| formula | space group | case | functional | remark | result | observed |
|---|---|---|---|---|---|---|
| orthorhombic VTi3Si8 | C222 | Ta at the Ti position (site 2 of 2), 1 of 6 replaced | optB88-vdW | doubtful: it includes the strain energy of another functional's geometry | ΔE_sub 0.32 eV | - |
| LiOH | P4/nmm | sheet, 2 layers | DFT (LDA) | - | cleavage energy Ecl 0.34 J/m^2 | - |
| Ta2W2GeSi7 | Imm2 | - | TPSS | - | density of states within about 0.4 eV of the Fermi energy 0.265 states/eV per atom | - |
| trigonal NiPtFe | P3m1 | - | PET-OMat-S (machine-learned potential) | without LO-TO splitting | highest phonon wavenumber at q = 0 (without LO–TO splitting) 278 1/cm | - |
| β-La | - | - | WC+SOC | - | density of states within about 0.2 eV of the Fermi energy 1.941 states/eV per atom; average Fermi velocity 3.907 10⁵ m/s | - |
| KSbS2 | C2/c | (001) surface, 11.9 Å film | PET-MAD-S 1.6 (machine-learned potential) | - | specific surface energy 0.17 J/m^2 | - |
| rhombohedral YNaF4 | R-3m | - | DFT (LDA) | - | a-axis length 3.822 Å; unit-cell edge length c 18.23 Å; calculated density 4.060 g cm⁻³; average nearest-neighbor distance 2.210 Å; shortest interatomic distance d_min 2.108 Å | YNaF4 (β, fluorite structure, Fm-3m): density = 3.87 g/cm³ (298 K) |
| As2Se3 | - | I substituting for Se (site 1 of 3) in a sheet, 16.7% I | HSEsol | doubtful | E_vac − E_VBM 4.50 eV | - |
| rhombohedral ZnScInO4 | R3m | - | HSEsol | - | calculated largest spacing between adjacent energy levels near the Fermi level 3.557 eV; calculated ε(lowest unoccupied) − ε(highest occupied) 3.557 eV | - |
| hexagonal LaSr | P-6m2 | - | DFT-PBEsol | - | ΔEf 0.16 eV atom⁻¹ | - |
| TaMoSe4 | C2/m | sheet, 2 layers | PBE+D3(BJ) | - | work function φ 5.43 eV | - |
| monoclinic Bi3SbTe6 | Cm | neutral vacancy on the Te sublattice (site 2 of 6), simulation box of 30 atoms | PBE+D3(BJ) | - | mean outward relaxation of the nearest neighbours around the defect -0.154 Å; largest displacement of a host atom 0.363 Å | - |
| GaAl5Sb6 | P3m1 | neutral Sb interstitial, 36-atom cell, from the pure elements | DFT (r2SCAN) | - | E_f 3.44 eV | - |
| marcasite FeS2 | Pnnm | (001)-oriented surface, 8.5 Å slab | DFT (r2SCAN) | doubtful: it includes the strain energy of another functional's geometry | specific surface energy 1.55 J/m^2 | - |
| tetragonal SbOBr | P4/nmm | two-dimensional (2D) nanosheet, 2L | r2SCAN+rVV10 | - | conduction band minimum below the vacuum level 5.04 eV | - |
| rutile RuO2 | - | - | AM05 | - | density of states within about 0.4 eV of the Fermi energy 0.634 states/eV per atom | - |